Simulation summary

compound & symmetry & theory & remark & result \\
\hline
Pt4SeS3 & P-4m2 & HSE06+SOC & - & S$_{undoped}$(900 K) -213 uV/K \\
La$_{2}$N$_{2}$Se & C2/c & HSE06+SOC & - & thermopower S (undoped, best-conducting direction, 900 K) 482 uV/K; intrinsic S at T = 900 K along the principal axis with the second-largest σ -547 uV/K; intrinsic thermopower along the third most conductive direction at 900 K -421 uV/K \\
PdSeO3 & C2/m & r2SCAN+SOC & The undoped crystal's own electrons and holes change the coefficient by 10 μV/K or more up to 10¹⁸ per cm³ at 600 K and up to 10¹⁹ at 900 K, and the second set's often at heavier doping and lower temperature too. Those values, of which some even have their sign reversed, hang on the gap, and on giving electrons and holes the same relaxation time. r2SCAN usually makes a gap too narrow. HSE06 gives these bands a gap of 2.18 eV & S$_{undoped}$(600 K) -194 uV/K; S$_{undoped}$(900 K) -137 uV/K \\
InZn$_{4}$As$_{3}$ & R$\bar{3}$m & r2SCAN+SOC & The undoped crystal's own electrons and holes change the coefficient by 10 μV/K or more up to 10²¹ per cm³ at 300 K, up to 10²¹ at 600 K and up to 10²¹ at 900 K, and the second set's often at heavier doping and lower temperature too. Those values, of which some even have their sign reversed, hang on the overlap, and on giving electrons and holes the same relaxation time. r2SCAN can close a real gap. HSE06 gives these bands no gap & S$_{undoped}$(300 K) -6 uV/K; S$_{undoped}$(600 K) -12 uV/K; S$_{undoped}$(900 K) -17 uV/K \\
YPS & Pnma & r2SCAN+SOC & The undoped crystal's own electrons and holes change the coefficient by 10 μV/K or more up to 10¹⁹ per cm³ at 600 K and up to 10²⁰ at 900 K, and the second set's often at heavier doping and lower temperature too. Those values, of which some even have their sign reversed, hang on the gap, and on giving electrons and holes the same relaxation time. r2SCAN usually makes a gap too narrow. HSE06 gives these bands a gap of 0.89 eV & S$_{undoped}$(300 K) -554 uV/K; S$_{undoped}$(600 K) -335 uV/K; S$_{undoped}$(900 K) -255 uV/K \\
FeB-type hafnium monosilicide & Pnma & HSE06+SOC & - & Seebeck tensor component S$_{aa}$ at 300 K without doping -23 uV/K; Seebeck tensor component S$_{aa}$ at 600 K without doping -30 uV/K; Seebeck tensor component S$_{aa}$ at 900 K without doping -29 uV/K; Seebeck coefficient along b at zero doping and T = 300 K -17 uV/K; Seebeck coefficient along b at zero doping and T = 600 K -23 uV/K; Seebeck coefficient along b at zero doping and T = 900 K -23 uV/K \\
orthorhombic magnesium tin nitride & - & r2SCAN+SOC & - & Seebeck tensor component S$_{aa}$ at 900 K without doping -766 uV/K; Seebeck coefficient along b at zero doping and T = 900 K -799 uV/K; Seebeck tensor component S$_{cc}$ at 900 K without doping -638 uV/K \\
AuYTe$_{2}$ & Amm2 & r2SCAN+SOC & The undoped crystal's own electrons and holes change the coefficient by 10 μV/K or more up to 10²¹ per cm³ at 300 K, up to 10²¹ at 600 K and up to 10²¹ at 900 K, and the second set's often at heavier doping and lower temperature too. Those values, of which some even have their sign reversed, hang on the overlap, and on giving electrons and holes the same relaxation time. r2SCAN can close a real gap. HSE06 gives these bands no gap & Seebeck tensor component S$_{aa}$ at 300 K without doping -1 uV/K; Seebeck tensor component S$_{aa}$ at 600 K without doping -2 uV/K; Seebeck tensor component S$_{aa}$ at 900 K without doping -4 uV/K; Seebeck coefficient along b at zero doping and T = 300 K -2 uV/K; Seebeck coefficient along b at zero doping and T = 600 K -3 uV/K; Seebeck coefficient along b at zero doping and T = 900 K -4 uV/K \\
CuAu2InO6 & C2/c & r2SCAN+SOC & The undoped crystal's own electrons and holes change the coefficient by 10 μV/K or more up to 10¹⁹ per cm³ at 600 K and up to 10²⁰ at 900 K, and the second set's often at heavier doping and lower temperature too. Those values, of which some even have their sign reversed, hang on the gap, and on giving electrons and holes the same relaxation time. r2SCAN usually makes a gap too narrow. HSE06 gives these bands a gap of 1.81 eV; The holes are so heavy that they may hop rather than move in bands, which the calculation assumes & thermopower S (undoped, best-conducting direction, 600 K) -294 uV/K; thermopower S (undoped, best-conducting direction, 900 K) -180 uV/K; intrinsic S at T = 600 K along the principal axis with the second-largest σ -462 uV/K; intrinsic S at T = 900 K along the principal axis with the second-largest σ -275 uV/K; intrinsic thermopower along the third most conductive direction at 600 K 474 uV/K; intrinsic thermopower along the third most conductive direction at 900 K 335 uV/K \\
Zn$_{2}$Ba$_{3}$As$_{4}$ & C2/m & HSE06+SOC & - & S$_{undoped}$(300 K) -3 uV/K; S$_{undoped}$(600 K) -7 uV/K; S$_{undoped}$(900 K) -12 uV/K \\
Mo$_{2}$InCuO$_{8}$ & C2/c & r2SCAN+SOC & The undoped crystal's own electrons and holes change the coefficient by 10 μV/K or more up to 10¹⁹ per cm³ at 600 K and up to 10²⁰ at 900 K, and the second set's often at heavier doping and lower temperature too. Those values, of which some even have their sign reversed, hang on the gap, and on giving electrons and holes the same relaxation time. r2SCAN usually makes a gap too narrow. HSE06 gives these bands a gap of 1.18 eV & S$_{undoped}$(300 K) -215 uV/K; S$_{undoped}$(600 K) -178 uV/K; S$_{undoped}$(900 K) -146 uV/K \\
SnMgAg$_{2}$Se$_{4}$ & I$\bar{4}$ & r2SCAN+SOC & The undoped crystal's own electrons and holes change the coefficient by 10 μV/K or more up to 10¹⁹ per cm³ at 900 K, and the second set's often at heavier doping and lower temperature too. Those values hang on the gap, and on giving electrons and holes the same relaxation time. r2SCAN usually makes a gap too narrow. HSE06 gives these bands a gap of 1.27 eV & Seebeck tensor component S$_{aa}$ at 600 K without doping -483 uV/K; Seebeck tensor component S$_{aa}$ at 900 K without doping -332 uV/K; Seebeck tensor component S$_{cc}$ at 600 K without doping -441 uV/K; Seebeck tensor component S$_{cc}$ at 900 K without doping -312 uV/K \\